DFT results

Within r2SCAN meta-GGA, Ba3Sc2O7 in I4/mmm is found to have an electric field gradient (EFG) V_zz at scandium nuclei of 0.62 ×10²¹ V/m², an electric field gradient asymmetry η at the scandium nucleus of 0.00, an absolute value of the nuclear quadrupole coupling constant of scandium of 3.31 MHz and a highest-frequency Sc NQR line of 0.709 MHz.
Within r2SCAN meta-GGA, Ni7Mn3Ge2 in I4/mmm (remark: metallic, and in good metals electrons carry most of the heat) is found to have a B/G of 2.31, a longitudinal sound velocity v_L of 5.70 km/s, a transverse sound velocity of 2.98 km/s, an average speed of sound of 3.34 km/s, a characteristic Debye temperature Θ of 437 K and a minimum lattice contribution to the thermal conductivity of 1.3 W/m·K.
Within r2SCAN meta-GGA, In4Pt15Mn in P4/mmm is found to have a total magnetic moment per atom of 0.23 μB/atom.
Ga4CuSc5 in P4/mmm was studied in r2SCAN meta-GGA, where its C11 equals 124 GPa, its C12 equals 53.6 GPa, its C13 equals 79.9 GPa, its C33 equals 100 GPa, its C44 equals 69.0 GPa and its C66 equals 70.6 GPa.